DFT results

Q: What does r2SCAN + Landauer transport give for the fcc-Cu(111)/melt-quenched-W2N/fcc-Cu(111) stack with a barrier of about 10 Å (lowest total energy among 3 small samples, order bottom to top, close-packed directions parallel, twinned leads) (remark: this method missed its lab check on sharp joins of pure metals; a learned potential made the glass)?
A: The specific resistance is 2.57 fΩ m², the mean electron reflection probability is 74.1 % and the Landauer conductance per area is 0.2883 ×10¹⁵ S/m².

Q: What does PBEsol + Landauer transport give for the Σ3 [1-10] (11 11 -1)/(115) asymmetric tilt boundary in fcc rhodium (remark: the same calculation in r2SCAN missed its lab check; may include another fault beside the boundary)?
A: The specific resistance is 0.256 fΩ m², the mean electron reflection probability (incident from the (11 11 -1) grain) is 36.6 %, the mean electron reflection probability (incident from the (115) grain) is 38.1 % and the Landauer conductance per area is 1.458 ×10¹⁵ S/m².

Task: estimate the PBEsol + Landauer transport result for the symmetric tilt grain boundary (111)[1-10] of C11b-type MoSi2 (remark: the same calculation in r2SCAN missed its lab check on pure metals' clean boundaries; sensitive to the cell, as the crystal has few channels).
Answer: specific resistance 13.7 fΩ m², mean electron reflection probability 64.5 % and Landauer conductance per area 0.04724 ×10¹⁵ S/m²

Task: estimate the r2SCAN + Landauer transport result for the fcc Al(111)/N-terminated NaCl-type TiN(111) (7 atomic layers)/fcc Al(111) stack (stacked bottom to top, max. strain 3.7%, parallel close-packed directions, aligned electrodes) (remark: this method missed its lab check on sharp joins of pure metals; an idealized interface).
Answer: specific resistance 2.53 fΩ m², mean electron reflection probability 77.3 % and Landauer conductance per area 0.3053 ×10¹⁵ S/m²

Task: estimate the LAK + Landauer transport result for the Cu-Cu contact between fcc (111) faces with interfacial C at 7.5 at/nm² (written from bottom to top, close-packed rows parallel, upper lead a twin of the lower) (remark: the same calculation in r2SCAN missed its lab check on sharp joins of pure metals; an idealized interface; a lower structure may exist).
Answer: specific resistance 0.581 fΩ m², mean electron reflection probability 39.4 % and Landauer conductance per area 0.6776 ×10¹⁵ S/m²

Task: estimate the PBEsol + Landauer transport result for the Σ21 (4-21)[11-2] symmetric tilt grain boundary in CsCl-type RuAl (remark: the same calculation in r2SCAN missed its lab check on pure metals' clean boundaries).
Answer: specific resistance 1.24 fΩ m², mean electron reflection probability 62.5 % and Landauer conductance per area 0.5057 ×10¹⁵ S/m²

Task: estimate the PBEsol + Landauer transport result for the Σ5 (110)/(7-10)[001] asymmetric tilt grain boundary in bcc Mo (remark: the same calculation in r2SCAN missed its lab check).
Answer: specific resistance 1.01 fΩ m², mean electron reflection probability (incident from the (110) grain) 54.2 %, mean electron reflection probability (incident from the (7-10) grain) 56.9 % and Landauer conductance per area 0.5491 ×10¹⁵ S/m²

Q: What does PBEsol + Landauer transport give for the Σ29 (423)[11-2] symmetric tilt grain boundary in bcc W (remark: the same calculation in r2SCAN missed its lab check)?
A: The specific resistance is 1.43 fΩ m², the mean electron reflection probability is 56.9 % and the Landauer conductance per area is 0.3966 ×10¹⁵ S/m².

Q: What does PBEsol + spin-orbit coupling + Landauer transport give for the Ir-Ir contact between fcc (111) faces with interfacial C at 6.9 at/nm² (stacking from bottom to top, close-packed rows parallel, leads aligned) (remark: the same calculation in r2SCAN missed its lab check on sharp joins of pure metals; an idealized interface)?
A: The specific resistance is 0.648 fΩ m², the mean electron reflection probability is 54.0 % and the Landauer conductance per area is 0.8332 ×10¹⁵ S/m².

Task: estimate the PBEsol + Landauer transport result for the Σ5 (210)[001] symmetric tilt grain boundary in rock-salt TiC (remark: the same calculation in r2SCAN missed its lab check on pure metals' clean boundaries).
Answer: specific resistance 11.9 fΩ m², mean electron reflection probability 79.0 % and Landauer conductance per area 0.06653 ×10¹⁵ S/m²

Q: What does PBEsol + Landauer transport give for the C11b WSi2(110) / about 10 Å of melt-quenched TiN / C11b WSi2(110) junction (lowest total energy among 3 small samples, stack order bottom → top, close-packed rows aligned parallel) (remark: the same calculation in r2SCAN missed its lab check on sharp joins of pure metals; a learned potential made the glass; sensitive to the cell, as the crystal has few channels)?
A: The specific resistance is 13.6 fΩ m², the mean electron reflection probability is 65.1 % and the Landauer conductance per area is 0.04806 ×10¹⁵ S/m².

Task: estimate the r2SCAN + Landauer transport result for the Σ17 (334)[1-10] symmetric tilt grain boundary in bcc Nb (remark: this method missed its lab check; may not be converged).
Answer: specific resistance 0.518 fΩ m², mean electron reflection probability 49.2 % and Landauer conductance per area 0.9511 ×10¹⁵ S/m²

Task: estimate the r2SCAN + Landauer transport result for the Σ9 (221)[1-10] symmetric tilt grain boundary in fluorite NiSi2 (remark: this method missed its lab check on pure metals' clean boundaries).
Answer: specific resistance 2.45 fΩ m², mean electron reflection probability 58.0 % and Landauer conductance per area 0.2366 ×10¹⁵ S/m²

Q: What does PBEsol + Landauer transport give for the symmetric tilt grain boundary in hcp Ru with tilt axis [1-100] and grain boundary plane (33-64) (remark: the same calculation in r2SCAN missed its lab check; a lower structure may exist; may depend on the cell's size)?
A: The specific resistance is 0.609 fΩ m², the mean electron reflection probability is 49.4 % and the Landauer conductance per area is 0.8114 ×10¹⁵ S/m².

Task: estimate the r2SCAN + Landauer transport result for the (111)-oriented fcc Ir/fcc Al bimetallic interface (bottom → top, ε_max = 1.9%, close-packed rows ∥) (remark: this method missed its lab check; an idealized interface).
Answer: specific resistance 0.891 fΩ m², mean electron reflection probability (incident from the lower Ir) 63.9 %, mean electron reflection probability (incident from the upper Al) 54.2 % and Landauer conductance per area 0.6620 ×10¹⁵ S/m²

Task: estimate the PBEsol + Landauer transport result for the Σ99 (557)[1-10] symmetric tilt grain boundary in fcc Al (remark: the same calculation in r2SCAN missed its lab check).
Answer: specific resistance 0.287 fΩ m², mean electron reflection probability 29.8 % and Landauer conductance per area 1.037 ×10¹⁵ S/m²

Q: What does PBEsol + Landauer transport give for the (31-44) twin GB in MoP (WC prototype) (remark: the same calculation in r2SCAN missed its lab check on pure metals' clean boundaries)?
A: The specific resistance is 1.80 fΩ m², the mean electron reflection probability is 56.1 % and the Landauer conductance per area is 0.3113 ×10¹⁵ S/m².

Task: estimate the PBEsol + spin-orbit coupling + Landauer transport result for the asymmetric 52.2° grain boundary (3 -4 0)/(2 -11 10) (Σ75) in fcc Au (remark: the same calculation in r2SCAN missed its lab check; may depend on the cell's size; may not be converged).
Answer: specific resistance 0.296 fΩ m², mean electron reflection probability 20.9 % and Landauer conductance per area 0.7070 ×10¹⁵ S/m²

Task: estimate the LAK + Landauer transport result for the CsCl-type RuSi(110)–Cl–CsCl-type RuSi(110) junction with 6.7 Cl atoms per nm² (bottom layer named first, in-plane close-packed directions parallel) (remark: the same calculation in r2SCAN missed its lab check on sharp joins of pure metals; an idealized interface).
Answer: specific resistance 9.15 fΩ m², mean electron reflection probability 79.8 % and Landauer conductance per area 0.08723 ×10¹⁵ S/m²

Task: estimate the PBEsol + Landauer transport result for the hcp Ru(0001) / B20 CoSi(001) junction (stack order bottom → top, 15:5 coincidence-lattice match, strained by at most 1.2%, twist angle 3° between consecutive crystals' close-packed rows) (remark: the same calculation in r2SCAN missed its lab check on sharp joins of pure metals; an idealized interface; sensitive to the cell, as the crystal has few channels; its magnetic state is unsure).
Answer: specific resistance 18.1 fΩ m², mean electron reflection probability (incident from the lower Ru) 97.6 %, mean electron reflection probability (incident from the upper CoSi) 46.3 % and Landauer conductance per area 0.03973 ×10¹⁵ S/m²

Task: estimate the LAK + Landauer transport result for the fcc-Ir(111)/melt-quenched-TaN/fcc-Ir(111) stack with a barrier of about 5 Å (lowest total energy among 3 small samples, order bottom to top, close-packed directions parallel, twinned leads) (remark: the same calculation in r2SCAN missed its lab check on sharp joins of pure metals; a learned potential made the glass).
Answer: specific resistance 7.11 fΩ m², mean electron reflection probability 93.0 % and Landauer conductance per area 0.1308 ×10¹⁵ S/m²

Q: What does PBEsol + Landauer transport give for the Si-terminated fluorite CoSi2(111) / 4 atomic planes of hcp Ru(0001) / Si-terminated fluorite CoSi2(111) junction (layers given from bottom to top, coincidence supercell of 7:13:7 surface cells, strain ≤ 1.3%, close-packed directions rotated by 5° then 5° from one crystal to the next, both leads in the same orientation) (remark: the same calculation in r2SCAN missed its lab check on sharp joins of pure metals; an idealized interface)?
A: The specific resistance is 2.67 fΩ m², the mean electron reflection probability is 69.0 % and the Landauer conductance per area is 0.2584 ×10¹⁵ S/m².

Q: What does r2SCAN + Landauer transport give for the Σ39 (752)[-111] symmetric tilt grain boundary in CsCl-type RhAl (remark: this method missed its lab check on pure metals' clean boundaries)?
A: The specific resistance is 4.84 fΩ m², the mean electron reflection probability is 67.2 % and the Landauer conductance per area is 0.1387 ×10¹⁵ S/m².

Q: What does LAK + Landauer transport give for the C54 TiSi2(001) / 4 atomic planes of W2N (fcc metal with ordered N in half of its octahedral holes)(001) / C54 TiSi2(001) junction (bottom to top, 7:8:7 surface-cell matching, strain up to 2.5%, close-packed rows rotated by 14° then 14° from one crystal to the next, a < b < c) (remark: the same calculation in r2SCAN missed its lab check on sharp joins of pure metals; an idealized interface; a layer is distorted or partly rebuilt)?
A: The specific resistance is 4.78 fΩ m², the mean electron reflection probability is 71.8 % and the Landauer conductance per area is 0.1500 ×10¹⁵ S/m².

Task: estimate the PBEsol + Landauer transport result for the (32-51) twin boundary in WC-type TaN (remark: the same calculation in r2SCAN missed its lab check on pure metals' clean boundaries; sensitive to the cell, as the crystal has few channels).
Answer: specific resistance 94.3 fΩ m², mean electron reflection probability 80.9 % and Landauer conductance per area 0.008585 ×10¹⁵ S/m²

Q: What does LAK + Landauer transport give for the Σ3 (112)[1-10] symmetric tilt grain boundary in L12 Al3Sc (remark: the same calculation in r2SCAN missed its lab check on pure metals' clean boundaries)?
A: The specific resistance is 1.77 fΩ m², the mean electron reflection probability is 49.9 % and the Landauer conductance per area is 0.2812 ×10¹⁵ S/m².

Q: What does PBEsol + Landauer transport give for the hcp Ru(0001) / 6 atomic planes of Ta-terminated anti-CdI2-type Ta2N(0001) / hcp Ru(0001) junction (stacking sequence from the bottom, 9:7:9 surface-cell match, coherency strain at most 0.2%, relative azimuthal rotation of close-packed rows between neighbours 19° then 19°) (remark: the same calculation in r2SCAN missed its lab check on sharp joins of pure metals; an idealized interface)?
A: The specific resistance is 1.38 fΩ m², the mean electron reflection probability is 70.0 % and the Landauer conductance per area is 0.5061 ×10¹⁵ S/m².

Q: What does r2SCAN + Landauer transport give for the (31-43) twin boundary in hexagonal close-packed titanium (remark: this method missed its lab check; may depend on the cell's size; its magnetic state is unsure)?
A: The specific resistance is 3.22 fΩ m², the mean electron reflection probability is 66.3 % and the Landauer conductance per area is 0.2062 ×10¹⁵ S/m².

Q: What does PBEsol + Landauer transport give for the asymmetric 26.5° grain boundary (7 -12 4)/(-13 -6 2) (Σ19) in fluorite CoSi2 (remark: the same calculation in r2SCAN missed its lab check on pure metals' clean boundaries; a form of nearly equal energy has another resistance)?
A: The specific resistance is 1.78 fΩ m², the mean electron reflection probability (incident from the (7 -12 4) grain) is 59.2 %, the mean electron reflection probability (incident from the (-13 -6 2) grain) is 59.0 % and the Landauer conductance per area is 0.3328 ×10¹⁵ S/m².